Calculations on NbLuN2 (P63/mmc, #194) with PBEsol yield an E_f of -1.73 eV atom⁻¹. With r2SCAN, we obtain for Cu6SnMoS8 (F-43m) a V/N of 19.6 A^3/atom. With PBEsol, we obtain for CaCu2SiTe4 (I-42m, #121) an orientationally averaged effective hole mass (harmonic average) of 0.477 m_0. Calculations on InTe2 (Pa-3, #205) with MS-B86bl (remark: doubtful: it includes the strain energy of another functional's geometry) yield an E_f of -0.10 eV atom⁻¹.